## W3MoS4Se2Te2 (P3m1), Cl substituting for S (site 4 of 4), 1 in 16
r2SCAN+D3(BJ)-ATM results
remark: doubtful
total spin moment per cell: 0.023 μB
largest on-site spin moment: 0.034 μB

## rhombohedral Cu₂Cr₃AsS₈ (R3̄m), V_Cr (q = 0), simulation box of 28 atoms
hybrid DFT (HSE06) results
total spin moment per cell: 10.84 μB
largest on-site spin moment: 2.816 μB